Computed values

Q: What does r²SCAN on r²SCAN+rVV10 geometries give for an I atom (bonded to 3 La of the surface) of reacted SiH2I2 (split into H2ISi (on La and O) and I (on La)) on bare hexagonal La2O3(0001) (coverage 0.83 per nm²) (remark: other products may be lower; a little less sure, as it converged slowly)?
A: The Bader charge of I (with the core hole, counting its charge) is 0.04 e and the adsorbate's gain of Bader electrons with the core hole (which overstates the charge transfer) is 0.19.